Within r²SCAN+rVV10, amorphous Ge43Si20Se37 (remark: a learned potential made the glass; this method failed its lab check; its conductivities tend to be low) is found to have a Allen-Feldman thermal conductivity at 300 K of 0.227 W/(m K) and a thermal diffusivity at 300 K of 0.154 mm²/s. La₂O₃-Ta₂O₅-BaO glass (molar ratio 53.8:34.9:11.3) was studied in r²SCAN+rVV10 (remark: a learned potential made the glass; this method failed its lab check; its conductivities tend to be low), where its Allen-Feldman thermal conductivity at 300 K equals 0.674 W/(m K) and its thermal diffusivity at 300 K equals 0.311 mm²/s.